Computed values

1. trigonal zirconium disulfide in P-3m1, No. 164, temperature: 300, carriers: electrons, doping: 19: strained cells' stresses (r2SCAN+rVV10) longitudinal modulus used as AMSET input 72 GPa
2. orthorhombic Sn2MgO5 in Cmcm, No. 63, temperature: 300, carriers: electrons, doping: 19: DFT (r2SCAN) longitudinal modulus used as AMSET input 242 GPa
3. rhombohedral AlZnAsSe in R3m, No. 160, temperature: 300, carriers: electrons, doping: 19: DFT (r2SCAN) longitudinal modulus used as AMSET input 120 GPa